Simulation summary

Calculations on one impact of a neutral 15 eV Ar atom on amorphous InGaZnO$_4$ with no surface termination (normal incidence, impact parameters 0.86 Å to O (2.0 Å deep) and 1.02 Å to Zn (2.0 Å deep), slab at 0 K, depth measured from the topmost host atom, positive inward) with r2SCAN molecular dynamics (remark: the total energy wasn't well conserved; one trajectory, not a mean; a learned potential made the glass) yield a kinetic energy of the projectile (at 64.7 fs) of 2.45 eV, a kinetic energy of the projectile (at 82.7 fs) of 3.20 eV, a kinetic energy of the projectile (at 100.7 fs) of 3.22 eV, a kinetic energy of the projectile (at 118.7 fs) of 3.22 eV and a kinetic energy of the projectile (at 136.7 fs) of 3.20 eV.
With r2SCAN molecular dynamics, we obtain for one impact of a neutral 50 eV Ar atom on α-quartz SiO$_2$(0001) with a geminal silanol coverage of 9.7 nm⁻² after HCl addition at 2.8 nm⁻² (incident along the normal, on a line that passes 1.88 Å from Cl 2.1 Å above the top and 0.48 Å from H 0.6 Å above the top, slab at 0 K, at the moment of the greatest force on the projectile) (remark: the total energy wasn't well conserved; one trajectory, not a mean) a kinetic energy of the projectile of 25.53 eV.